Simulation summary

Sr2Cu2ZrS5 (space group C2/m, #12) was studied in DFT-r2SCAN, where its compression modulus equals 63 GPa. ordered TiFeRhIn0.5Al0.5 (space group P-4m2, #115) was studied in DFT-r2SCAN, where its site-averaged Fe spin moment (incl. induced contributions) equals 2.03 Bohr magnetons. Within r2SCAN+rVV10, Sr3Ca4Bi4 (space group Immm, #71) is found to have a DOS at the Fermi level (SOC included) of 0.34 per eV per atom. ScTiAg4Al2 (space group P4/mmm, #123) was studied in DFT-r2SCAN, where its Al 3p orbital occupancy per atom equals 2.9 and its centre of gravity of the occupied Al 3p states with respect to the Fermi energy equals -3.13 eV. Within DFT-HSE06, Ag2ZnGeTe4 (space group I-4, #82) is found to have a calculated smallest direct band-gap energy Eg,dir of 0.90 eV, a calculated Eg (with SOC) of 0.68 eV and a calculated minimum direct band gap with spin-orbit coupling of 0.68 eV. Within DFT-r2SCAN, TbCoSn2 (space group P-1, #2) is found to have an EFG Vzz (Co) of -2.06 ×10²¹ V/m², an EFG asymmetry (Co) of 0.41, a Co NQCC (absolute value) of 20.9 MHz and a highest Co NQR frequency of 4.41 MHz. Y3Ni2 (space group Cmmm, #65) was studied in DFT-r2SCAN, where its compression modulus equals 65 GPa. Within DFT-r2SCAN, CaLaSi3 (space group Cmcm, #63) is found to have an E_f of -0.65 eV per atom. GaSnSe (space group R-3m, #166) was studied in r2SCAN+rVV10, where its elastic constant C11 equals 53.0 GPa, its elastic constant C12 equals 25.7 GPa, its elastic constant C13 equals 13.9 GPa, its elastic constant C33 equals 41.2 GPa, its elastic constant C44 equals 12.1 GPa and its elastic constant C14 equals -1.5 GPa. Within DFT-r2SCAN, Ba3Ir4In4 (space group I-43m, #217) (remark: metallic, and in good metals electrons carry most of the heat) is found to have a Pugh ratio (K/G) of 2.41, a longitudinal speed of sound of 3.66 km s⁻¹, a S-wave velocity VS of 1.89 km s⁻¹, a Debye sound velocity vD of 2.12 km s⁻¹, a Debye temp. of 213 K and a lower limit of lattice thermal conductivity of 0.47 W m-1 K-1. La12Cu6O25 (space group C2) was studied in DFT-r2SCAN, where its mean atomic volume equals 13.3 Å³/atom. CoGaRhO4 (space group P4122, #91) was studied in r2SCAN+U, where its electron effective mass for density of states calculations equals 1.0 m₀, its conduction band effective density of states Nc at room temperature equals 2.6e+19 cm⁻³, its energy distance to the next-lowest conduction band with the same spin orientation equals 0.03 eV, its effective mass of a hole (m*h) equals 2.7 m₀, its mh* (DOS) equals 2.5 m₀ and its effective density of states at the valence band edge at room temperature equals 1e+20 cm⁻³. Within r2SCAN+U+rVV10, V3O7 (space group Pmmn) is found to have a saturation magnetization of 0.097 T. C10H6Br4Cl2CuN2 (space group C2/c) was studied in r2SCAN+rVV10 shifted to the HSE06 gap, where its photon energy at which the direct absorption coefficient reaches 1 μm⁻¹ equals 2.95 eV, its calculated E_onset − Eg equals 0.02 eV, its photon energy at which the direct absorption coefficient reaches 10 μm⁻¹ equals 4.06 eV, its optical absorption coefficient for vertical transitions at a wavelength of 589 nm equals 0.00 per μm and its limiting efficiency of a 0.5-micrometre-thick solar cell based on the direct absorption spectrum equals 4.1 %. Within DFT-r2SCAN, Nb5Au4Si4 (space group I4/m, #87) is found to have an ε2^inter(3 eV) of 16 and an ε2^inter(5 eV) of 13. AlAm2TaO6 (space group I4/m, #87) was studied in DFT-r2SCAN, where its nearest-neighbour bond length d(Al–O) equals 1.91 Å, its nearest-neighbour bond length d(Ta–O) equals 2.00 Å and its nearest-neighbour bond length d(Am–O) equals 2.59 Å.